Simulation summary

* O vacancy with added 2 H near the interface of SiO2 on the polar faces of 4H-SiC (model 3), 0.8 Å from interface 1 on the amorphous SiO2 side, Si-face (0001) 4H-SiC/SiO2 interface: HISS (remark: one site in one model; the carrier is trapped on other atoms nearby; not checked against measurements) E_bind(2 H) referenced to free atoms, positive for binding, q = -1 for both initial and final states 5.12 eV
* a Si vacancy with added 2 H near the interface of HfO2 on Si(001), 3.1 Å into the Si from interface 1, the upper (001) face of Si against HfO2: HISS (remark: one site in one model; includes a wider rearrangement of the stack; its rebonding leaves an atom further out short of a bond; not checked against measurements) binding energy relative to 2 free H atoms (positive if bound), Fermi level at mid-gap of Si 5.40 eV
* O vacancy with added 2 H near the interface of SiO2 on Si(001) (model 2), 0.8 Å from interface 1 on the Si side: DFT-r2SCAN (remark: one site in one model; not checked against measurements) E_bind(2 H) referenced to free atoms, positive for binding, q = 0 for both initial and final states 4.64 eV, E_bind (positive = bound) referenced to 2 H atoms in vacuum, E_F = E_V of Si 4.64 eV, binding energy relative to 2 free H atoms (positive if bound), Fermi level at mid-gap of Si 4.64 eV, energy to remove 2 H atoms to the free-atom limit, Fermi level at the bottom of the Si conduction band 4.64 eV
* O vacancy with added 2 H near the interface of amorphous Al2O3 on ZnO(11-20), depth in ZnO = 0.5 Å, relative to interface 1: DFT-HSE06 (remark: one site in one model; not checked against measurements) E_bind(2 H) referenced to free atoms, positive for binding, q = +2 for both initial and final states 6.60 eV, E_bind(2 H) referenced to free atoms, positive for binding, q = +1 for both initial and final states 3.60 eV, E_bind(2 H) referenced to free atoms, positive for binding, q = 0 for both initial and final states 4.54 eV, E_bind (positive = bound) referenced to 2 H atoms in vacuum, E_F = E_C of ZnO 5.80 eV
* defect complex V_In + 2 H near the heterointerface of an amorphous HfO2 film on amorphous In2O3, a-In2O3 side of interface 1, d = 3.0 Å: HISS (remark: one site in one model; includes a wider rearrangement of the stack; not checked against measurements) passivation energy gain relative to 2 free H atoms (positive = bound), for the Fermi level at E_C in a-In2O3 7.73 eV
* S vacancy with 2 H atoms added near the interface between amorphous Al2O3 and monolayer MoS2, at a depth of 1.5 Å in single-layer MoS2 from interface 1: r²SCAN+rVV10 (remark: one site in one model; not checked against measurements) E_bind(2 H) referenced to free atoms, positive for binding, q = 0 for both initial and final states 5.99 eV, binding energy (positive if bound) relative to 2 free H atoms (Fermi level at the VBM of monolayer MoS2) 7.54 eV, binding energy (positive if bound) relative to 2 free H atoms (Fermi level at mid-gap of monolayer MoS2) 6.14 eV
* an S vacancy with added 2 H near the interface of amorphous SiO2 on monolayer MoS2, 1.5 Å into the monolayer MoS2 from interface 1: r²SCAN+rVV10 (remark: one site in one model; a nearby site is lower; a lower state of another sort isn't counted; includes a wider rearrangement of the stack; not checked against measurements) E_bind(2 H) referenced to free atoms, positive for binding, q = -2 for both initial and final states 4.71 eV
* missing oxygen atom with 2 added hydrogen atoms near the GaN(0001)/Al2SiO5 interface, GaN(0001)/a-Al2SiO5, Ga face, interface 1, distance 0.8 Å into a-Al2SiO5: DFT-r2SCAN (remark: one site in one model; a lower structure may be missing; the passivant doesn't stay bonded at the defect; its depth differs with its charge; not checked against measurements) energy to remove 2 H atoms to the free-atom limit, Fermi level at the top of the GaN valence band 7.39 eV
* an O vacancy with added 2 H near the interface of SiO2 on relaxed Si0.5Ge0.5(001), 0.0 Å into the amorphous SiO2 from interface 1: DFT-r2SCAN (remark: one site in one model; not checked against measurements) E_bind(2 H) referenced to free atoms, positive for binding, q = 0 for both initial and final states 4.64 eV, energy to remove 2 H atoms to the free-atom limit, Fermi level at the top of the Si0.5Ge0.5 valence band 4.64 eV, binding energy relative to 2 free H atoms (positive if bound), Fermi level at mid-gap of Si0.5Ge0.5 4.64 eV, E_bind (positive = bound) referenced to 2 H atoms in vacuum, E_F = E_C of Si0.5Ge0.5 4.64 eV
* O-vacancy–2H complex near the interface of a Si4O5N2 overlayer on Si(001), a-Si4O5N2 side of interface 1, d = 4.7 Å: DFT-HSE06 (remark: one site in one model; its depth differs with its charge; not checked against measurements) E_bind(2 H) referenced to free atoms, positive for binding, q = 0 for both initial and final states 7.20 eV, binding energy relative to 2 free H atoms (positive if bound), Fermi level at mid-gap of Si 7.20 eV, energy to remove 2 H atoms to the free-atom limit, Fermi level at the bottom of the Si conduction band 7.20 eV
* oxygen vacancy with 2 added hydrogen atoms near the interface of Al2O3 on As-terminated GaAs(001), depth 1.8 Å into a-Al2O3 above interface 1, the upper GaAs(001) face with As termination: DFT-HSE06 (remark: one site in one model; not checked against measurements) E_bind(2 H) referenced to free atoms, positive for binding, q = 0 for both initial and final states 4.81 eV, energy to remove 2 H atoms to the free-atom limit, Fermi level at the top of the GaAs valence band 4.81 eV, binding energy relative to 2 free H atoms (positive if bound), Fermi level at mid-gap of GaAs 4.81 eV, E_bind (positive = bound) referenced to 2 H atoms in vacuum, E_F = E_C of GaAs 4.81 eV
* regular Ge-Ge bond decorated with 2 H near the Ge(001)/nitrided GeO2 interface, 1.1 Å from interface 2 on the Ge side: DFT-HSE06 (remark: one site in one model; its rebonding leaves an atom further out short of a bond; not checked against measurements) E_bind(2 H) referenced to free atoms, positive for binding, q = +1 for both initial and final states 4.94 eV
* O-vacancy–2H complex near the interface of an orthorhombic Hf0.5Zr0.5O2(100) layer on amorphous SiO2, a-SiO2 side of interface 1, d = 5.7 Å: HISS (remark: one site in one model; includes a wider rearrangement of the stack; the passivant doesn't stay bonded at the defect; not checked against measurements) binding energy (positive if bound) relative to 2 free H atoms (Fermi level at the VBM of orthorhombic Hf0.5Zr0.5O2) 9.01 eV
* missing nitrogen atom with 2 added hydrogen atoms near the Al0.25Ga0.75N(0001)/Al2O3 interface, depth 1.5 Å in the Al0.25Ga0.75N, Ga-polar (0001) face against Al2O3, interface 1: DFT-r2SCAN (remark: one site in one model; the defect moves or rebonds away from this site; includes a wider rearrangement of the stack; a lower state of another sort isn't counted; an unsure charge correction; its depth differs with its charge; not checked against measurements) E_bind(2 H) referenced to free atoms, positive for binding, q = +3 for both initial and final states 3.97 eV